otherwise clean InAs(001)-β2(2×4), reaction C2H5* → H* + C2H4(g) (β-hydride elimination; the group's β H atom goes to a surface As atom that is bonded to its site) at a threefold atom at the trench's edge and the dimer atom that it bears (In-C2H5 and bare As), 2.96 nm² cell; transition-state theory on RPBE//r²SCAN+rVV10 (remark: not checked against measurements); log10 k (s⁻¹) for barrier crossing from the initial state of the path, 400 °C: 4.0; log10 k (s⁻¹) for barrier crossing from the initial state of the path, 550 °C: 5.6; log10 k (s⁻¹) for barrier crossing from the initial state of the path, 700 °C: 6.8
single interstitial Ag atom in a-Mo2C, geometry-optimized from the largest cavities, site average; r2SCAN (remark: a learned potential made the glass); QTAIM charge of Ag at the equilibrium position: -0.46 e; atoms-in-molecules (AIM) volume of Ag at its stable site: 16.3 Å³; local moment on the Ag atom at its resting site: 0 μB; d_NN of Ag at its relaxed site: 2.38 Å
oxygen vacancy with an added nitrogen atom near the interface of orthorhombic Hf0.5Zr0.5O2(100) deposited on amorphous SiO2, orthorhombic Hf0.5Zr0.5O2 side, distance to interface 1 = 0.3 Å; HSE06 (remark: one site in one model; the passivant doesn't stay bonded at the defect); partial charge of the nitrogen atom from intrinsic atomic orbitals, charge state +4: 0.16 e; largest atomic Hirshfeld spin population, on N, charge state +4: 0.57 μB
an extra Pt atom in amorphous Si2N2O, charge +2, Fermi level at mid-gap, mean over cells' lowest sites; r2SCAN (remark: not checked against measurements; a learned potential made the glass; the guest binds to a flaw of the glass in some cells); solution energy relative to bulk Pt: 5.13 eV; E_sol (ref. free Pt atom): -0.54 eV
N at a subsurface interstitial site of Si-terminated tetragonal WSi2(112), N coverage 4.8 atoms/nm² (4 per cell), most weakly bound atom at its most stable subsurface site within 2.15 Å of the surface, the rest staying adsorbed; rev-vdW-DF2; maximal host-lattice displacement u_max produced jointly by all N atoms in the cell: 0.83 Å; total strain energy of the substrate in the simulation cell, arising from all its N atoms: 2.45 eV
Hf1 O4 Zr1 (Pc, No. 7), N-Al pair (N_{O}–Al_{Hf}), polar orthorhombic phase, Hf and Zr in alternate (001) planes, charge +1, spin 1/2, on the O site with 2 Hf and 1 Zr at a mean 2.11 Å, about C1 symmetry, nucleus: O with 1 Al at 1.92 Å and 2 Zr at 2.05 to 2.14 Å, 2.66 Å from the atom with the most spin; PBEsol on HSE06 geometries; ¹⁷O isotropic hyperfine coupling constant: -4.80 MHz; A_dip(¹⁷O) (A∥ = A_iso + 2A_dip): -3.92 MHz; ¹⁷O C_Q: 1.52 MHz; local spin population from Voronoi analysis: 0.024 electrons
hydroxylated hexagonal La2O3(0001), with 10.0 OH per nm², reaction OH* + HCOOH → O2CH* + H2O (surface group's replacement), 1.20 nm² cell; RPBE//r²SCAN+rVV10 (remark: not checked against measurements); E(separated products, best site found) − E(separated reactants): -0.57 eV
wurtzite AlN (P63mc), Si on Al's site next to Y on Al's site, charge 0, spin 1/2, about C1 symmetry, nucleus: Al with 4 N at 1.88 to 1.90 Å, 3.12 Å from the atom with the most spin; HSE06 (remark: the isotropic part lacks core polarization); a_iso(²⁷Al): 55.1 MHz; ²⁷Al anisotropic hyperfine constant b (A∥ = a + 2b): 2.59 MHz
amorphous Ta3N5, one Ar atom, at one cell's bottleneck, centred 1.65 Å from the nearest atom of the undisturbed glass, closest contact Ar to N 2.61 Å; PBE0-D3(BJ) on r²SCAN+rVV10 geometries (remark: not checked against measurements; a learned potential made the glass; bonds of the glass change; what the saddle joins is unconfirmed; the barrier is only a lower bound for its path; a lower path may be missing); permeation barrier (highest point on the lowest-barrier path through the glass, relative to the free gas): 5.53 eV; diffusion barrier (highest point on the lowest-barrier path through the glass, relative to the lowest-energy site): 3.70 eV
clean Mo(110) surface after addition of 4.8 Cl/nm², recoil ejection of Cl from the surface, outward normal impulse on the chlorine atom, bound to the surface via 3 molybdenum neighbors and recessed 0.01 Å from the highest atom, recoil energy 4.749 eV, one trajectory in a 0.84 nm² cell at 0 K; r²SCAN molecular dynamics; chlorine height increase Δh at 10.28 fs: 0.51 Å; chlorine height increase Δh at 22.4 fs: 1.04 Å; chlorine height increase Δh at 36.72 fs: 1.57 Å; chlorine height increase Δh at 50.86 fs: 2.02 Å; chlorine height increase Δh at 71.02 fs: 2.55 Å; chlorine height increase Δh at 94.45 fs: 3.08 Å
SiH3Cl on Co/Si-terminated CoSi(100) with 3.2 Me-amd nm⁻² preadsorbed, 1.56 nm² cell, Me-amd: N,N'-dimethylacetamidinate; rev-vdW-DF2 (remark: the surface itself rearranges; the layer rearranges into a higher form than its reference, and a lower one may exist; it may split as it lands; the layer has a lower arrangement that the search missed); shortest interfacial Si–Co bond, adsorbate Si to surface Co: 2.26 Å; minimum Si(ads)-Si(surf) bond distance: 2.85 Å; shortest interfacial H–Co bond, adsorbate H to surface Co: 1.52 Å; d_max(Si-H) within the adsorbate: 1.78 Å; silicon–chlorine bond length in the adsorbate: 2.18 Å
Er:Hf0.5Zr0.5O2 in the antipolar Pbca phase, 6.25 cation% Er, with compensating V_O on 1.56% of O sites, in-plane lattice fixed to the polar phase's (001) plane at -2% biaxial strain, most stable orientation of this phase, one Hf15Zr15Er2O63 special quasirandom structure; PBEsol (remark: not checked against measurements); shortest axis of the pseudocubic unit cell: 4.948 Å; pseudocubic lattice parameter b_pc, with a_pc ≤ b_pc ≤ c_pc: 5.147 Å; maximum pseudocubic lattice parameter: 5.255 Å
bare β-Ga2O3(010), C atom (in C2H5; bonded to 3 H and C) of reacted AlEt3 (split into C4H10Al (on Ga and O) and C2H5 (on Ga)), coverage 0.73 per nm²; HSE06 ΔSCF on r²SCAN+rVV10 geometries (remark: its lab check passed, but had no case like this; the surface is metastable, as it has a lower form; other products may be lower); E_B(C 1s) (adsorbate-free surface E_vac = 0, calibrated to one experimental line): 290.44 eV
α-cristobalite SiO2(101) with 4.9 single silanols per nm², reaction Zr-O-H* + GaMe3 → Zr-O-GaMe2* + CH4 (next cycle's ligand exchange; following O-H* + ZrCl4 → O-ZrCl3* + HCl and then O-ZrCl3* + H2O → O-ZrCl2(OH)* + HCl and then O-ZrCl2(OH)* + H2O → O-ZrCl(OH)2* + HCl and then O-ZrCl(OH)2* + H2O → O-Zr(OH)3* + HCl; the grafted Zr is bonded to one O and one OH of the surface), 1.63 nm² cell; r²SCAN+rVV10; ΔZPE‡ relative to the adsorbed pre-reaction complex: -0.06 eV; ZPE(TS) − ZPE(separated reactants): 0.00 eV; ΔZPE_ads (pre-reaction state): 0.06 eV; ZPE(separated products) − ZPE(separated reactants): 0.09 eV
(111) face of germanium capped with fluorine atoms, reaction H(g) + F* → HF(g) (abstraction by a radical) at a surface Ge atom, in-plane supercell area 1.25 nm²; HSE06-D3(BJ)//r²SCAN+rVV10 (remark: not checked against measurements); adsorption energy of the reactant before it reacts (negative values mean binding): -0.02 eV; energy of the separated products relative to the separated reactants: -1.43 eV; ΔE_rxn from the separated reactants to the adsorbed products, prior to desorption: -1.79 eV; energy required to desorb the gaseous product: 0.36 eV
zinc-blende SiGe, vacancy-C pair (V_{Ge}–C_{Si}), ordered-alloy cell, N↑ − N↓ equivalent to 1 μB with defect charge -1 and 0 μB with defect charge -2; r2SCAN (remark: the same atoms are lower as another defect; such energies were too low in their lab check); vertical electron photoionization energy of the defect in charge state -2: 0.24 eV; E_em for hole capture at q = -2 (vertical, if radiative): 0.53 eV
In-Ga-Zn oxide (amorphous, 1:3:6 metal atomic ratio), O atom (neighbours Zn at 1.90 Å (which has 3 O), Zn at 1.95 Å (4 O), Zn at 1.98 Å (4 O), Zn at 2.04 Å (4 O); 2.84 Å from the defect) at interstitial H (charge -1; as H on metal; nearest metals Zn at 1.6 Å, Zn at 1.7 Å, Zn at 2.8 Å, Zn at 2.8 Å and Ga at 2.9 Å); r²SCAN ΔSCF (remark: not checked against measurements; a learned potential made the glass; usually not the lowest form at this charge; includes a lasting rearrangement of the glass; without the cell's charged background, about 0.2 eV higher per unit of positive charge); O 1s core-level binding energy shift relative to the O average in the defect-free film: -0.87 eV
surface reaction SiHCl3* → SiCl3* + H* on CsCl-type RuSi (110), Ru/Si-terminated, carrying 14.4 Si per nm² beforehand, slab cell with a surface area of 0.97 nm²; rev-vdW-DF2 (remark: this method missed its lab check on clean surfaces' barriers; the surface itself rearranges); E_a of the reverse step, with the products adsorbed apart as the reference: 1.30 eV
the aqueous cleavage of the Si-Si bond of SiHF2-SiH3 (a cluster model of silicon) by HF2⁻ with NH4⁺, 3 further explicit waters, etchant at 1 mol/L, its parts already together, an alternative to the lowest path found, associative path; DLPNO-CCSD(T)/CBS//B3LYP-D4 plus ωB97M-V/SMD solvation (remark: this method missed its lab check); overall free-energy barrier ΔG‡ (25 °C, largest climb from the reactants or any earlier minimum): 78.4 kJ mol⁻¹
monoclinic HfO2, Sn-F pair (Sn_{Hf}–F_{O}), charge 0, spin 1/2, on the O site with 3 Hf at a mean 2.08 Å, about C1 symmetry, nucleus: O with 3 Hf at 2.12 to 2.22 Å and 1 Sn at 2.32 Å, 2.32 Å from the atom with the most spin; HSE06 (remark: this charge is never the stable one); p-projected spin magnetization within the atom's PAW sphere: 0.043 electrons
a-InGaO (In:Ga = 1:1), O atom (bonded to 3 In and 1 Ga at 1.89 to 2.49 Å), quenched sample no. 7, free of defects; HSE06 on r²SCAN geometries (remark: such values missed their lab check; a learned potential made the glass); ¹⁷O quadrupole coupling C_Q (eQV_zz/h): -2.27 MHz
Zn2SnO4 (P4122), with 25% of Sn replaced by Ti (3.1 × 10^21 cm^-3), periodic charge-neutral doping, pristine r2SCAN lattice constants, SOC not included; r2SCAN (remark: not checked against measurements); mean energy of the second-lowest Ti d level in the conduction band above the valence band edge: 5.67 eV; minimum energy of the second-lowest Ti d band within the conduction band, measured from the valence-band edge: 4.74 eV; highest energy of the second Ti d-like level from the bottom in the conduction band above the top of the valence band: 6.35 eV; filling fraction of the second-lowest-lying Ti d state in the conduction band: 0.0 %; Ti site projection of the second Ti d-derived level from the bottom of those in the conduction band: 48 %
amorphous In-Ga oxide (In:Ga = 2:1), O atom (bonded to 2 In and 1 Ga at 1.83 to 2.16 Å), defect-free, quenched sample 6; r2SCAN (remark: such values missed their lab check; a learned potential made the glass); ¹⁷O quadrupole coupling C_Q (eQV_zz/h): 5.73 MHz; η_Q: 0.42
the aqueous cleavage of the Si-H bond of SiH(SiH3)2-H (a cluster model of silicon) by HF, 2 further explicit waters, etchant at 1 mol/L, associative path; B3LYP-D4/C-PCM (remark: this method missed its lab check); increase in Gibbs energy at 25 °C across the pair of points setting the barrier in ωB97M-V: 139.3 kJ mol⁻¹